Calculated properties

We ran r²SCAN+rVV10 on HfCl4 adsorbed on a full inhibitor layer of aniline (bound by aniline + OH* → C6H6N* + H2O; 4.3 per nm²) on a-InGaZnO4 (6.9 OH/nm²) (A = 1.16 nm² per cell) (remark: not checked against measurements; one patch of a glass that a learned potential made; the slab has a lower form) and found that its non-dissociative adsorption energy (negative if bound) is -0.57 eV.
When tetrakis(ethylmethylamido)hafnium adsorbed on bare Ru(0001) (1.01 nm² cell) is calculated with RPBE//r²SCAN+rVV10 (remark: not checked against measurements; crowded by its periodic images), the non-dissociative adsorption energy (negative if bound) is 0.88 eV.
We ran HSE06-D3(BJ)//r²SCAN+rVV10 on tetrakis(dimethylamido)hafnium adsorbed on a full inhibitor layer of acetylacetone (enol) (bound by Hacac + OH* → C5H7O2* + H2O; 3.3 per nm²), less one molecule per cell, on a-HfO2 (6.7 OH/nm²) (A = 1.19 nm² per cell) (remark: not checked against measurements; one patch of a glass that a learned potential made) and found that its non-dissociative adsorption energy (negative if bound) is -0.82 eV.
When tricarbonyl(trimethylenemethane)ruthenium adsorbed on a full inhibitor layer of 3-hexyne (bound by hexyne → C6H9* + ½ H2; 3.3 per nm²), less one molecule per cell, on Mo(110) (clean surface) (A = 1.54 nm² per cell) is calculated with rev-vdW-DF2//r²SCAN+rVV10 (remark: not checked against measurements), the non-dissociative adsorption energy (negative if bound) is -1.26 eV.
When H2 adsorbed on a full inhibitor layer of 1,2,4-triazole (bound by triazole + OH* → C2H2N3* + H2O; 3.4 per nm²) on a-SiO2 (4.1 OH/nm²) (A = 1.45 nm² per cell) is calculated with optB88-vdW//r²SCAN+rVV10 (remark: r2SCAN+rVV10 missed its lab check on layers' densities and losses; one patch of a glass that a learned potential made; the slab has a lower form), the non-dissociative adsorption energy (negative if bound) is -0.15 eV.
When MoO2Cl2 adsorbed on a full inhibitor layer of pyrrole (bound by pyrrole + OH* → C4H4N* + H2O; 2.7 per nm²), less one molecule per cell, on a-Al2O3 (7.2 OH/nm²) (A = 1.11 nm² per cell) is calculated with optB88-vdW//r²SCAN+rVV10 (remark: not checked against measurements; one patch of a glass that a learned potential made; the slab has a lower form), the non-dissociative adsorption energy (negative if bound) is -1.23 eV.
When (benzene)(1,3-cyclohexadiene)ruthenium adsorbed on Pt(111) (clean surface) (A = 1.07 nm² per cell) is calculated with rev-vdW-DF2//r²SCAN+rVV10 (remark: this method missed its lab check on desorption; a lower, reacted state exists; its electronic state is in doubt), the non-dissociative adsorption energy (negative if bound) is -1.38 eV.
We ran r²SCAN+rVV10 on trichloro(cyclopentadienyl)hafnium adsorbed on amorphous Si3N4 with 4.3 NH2 and 4.3 NH per nm² (1.16 nm² cell) (remark: not checked against measurements; one patch of a glass that a learned potential made; the slab has a lower form) and found that its non-dissociative adsorption energy (negative if bound) is -1.48 eV.
When HfCl4 adsorbed on a full inhibitor layer of butanethiol (bound by BuSH → C4H9S* + ½ H2; 6.1 per nm²), less one molecule per cell, on Cu(111) (clean surface) (A = 1.48 nm² per cell) is calculated with optB88-vdW//r²SCAN+rVV10 (remark: not checked against measurements), the non-dissociative adsorption energy (negative if bound) is -0.69 eV.
When (1-ethyl-1,4-cyclohexadiene)(ethylbenzene)ruthenium adsorbed on Si(100)-(2×1), with one H on each dimer atom (1.18 nm² cell) is calculated with r²SCAN+rVV10 (remark: not checked against measurements), the non-dissociative adsorption energy (negative if bound) is -0.64 eV.
When tricarbonyl(trimethylenemethane)ruthenium adsorbed on a full inhibitor layer of butanal (bound by butanal → C4H7O* + H*; 3.8 per nm²), less one molecule per cell, on bare C54-TiSi2(001) (1.57 nm² cell) is calculated with rev-vdW-DF2//r²SCAN+rVV10 (remark: not checked against measurements; the inhibitors move aside, over an unknown barrier; the slab has a lower form), the non-dissociative adsorption energy (negative if bound) is -0.59 eV.
When dichlorobis(cyclopentadienyl)hafnium adsorbed on native copper oxide modeled as Cu2O(100) with 5.6 bridging OH nm⁻² (A = 1.43 nm² per cell) is calculated with HSE06-D3(BJ)//r²SCAN+rVV10 (remark: not checked against measurements), the non-dissociative adsorption energy (negative if bound) is -1.45 eV.